DFT results

[r2SCAN+rVV10] initially bare Rh(100), after adsorbing 3.5 N per nm², 1.15 nm² cell (remark: its electronic state is in doubt): average Bader charge, before surface modification, on surface Rh atoms that receive 1 added N = -0.04 e, final-state mean Bader charge of surface rhodium bonded to 1 added N = 0.17 e, mean Rh–Rh back-bond length before modification, for back bonds that stay intact, surface Rh bonded to 1 of the added N = 2.650 angstrom, avg. Rh-Rh back bond length, modified surface, intact bonds, surface Rh with 1 added N = 2.683 angstrom